First-principles data

PET-OMat-S (machine-learned potential) gives BiLa2Sb in #123 an elastic stiffness coefficient c44 of 14.06 GPa, a VRH Poisson's ratio of 0.283, a longitudinal sound velocity v_l (polycrystalline) of 3.378 km/s, a shear sound speed (polycrystalline) of 1.858 km/s and a Debye characteristic temperature from elastic data of 186.6 K.
hybrid DFT (HSE06) predicts that PdLiP in #216 has a bulk modulus of 101 GPa.
SevenNet-0 (machine-learned potential) gives Lu4Sr3O9 in #146 a formation energy of -3.34 eV atom⁻¹.
rev-vdW-DF2 predicts that TiHf3Se5Te3 in #156 has a density of states within about 0.4 eV of the Fermi energy of 0.285 states/eV per atom.
DFT-PBEsol predicts that In2GaAlSb4 in Amm2 has a bulk modulus of 47 GPa.
DFT-PBEsol predicts that Zn2CdMgTeSe3 in #8 (remark: doubtful) has an average high-frequency dielectric constant of 7.120 and a n_∞ (orientational average) of 2.668.
DFT-PBEsol predicts that In2Ga2Al2Sb5As in P1 has a formation energy of -0.13 eV atom⁻¹.
DFT (LDA) predicts that AgCuYCa in #216 (in the CaYAuAg lattice) has a computed bandgap of 0.00 eV.